{"compound": "product complex of Ta(N(CH₃)₂)5 + H₂O₂ → Ta(N(CH₃)₂)4(OOH) + HN(CH₃)₂ (gas-phase protolysis)", "system": "singlet", "method": "ωB97X-D3(BJ)", "tantalum–nitrogen distance for the bond that the reaction cleaves [Å]": 2.42, "bond order (Mayer) of the Ta–N bond broken on going from reactants to products": 0.34, "hydrogen–oxygen distance for the bond that the reaction cleaves [Å]": 2.10, "bond order (Mayer) of the H–O bond broken on going from reactants to products": 0.00, "Ta-O internuclear distance for the bond formed in going from reactants to products [Å]": 2.02, "tantalum-oxygen bond order from Mayer analysis for the bond that the reaction forms": 1.00}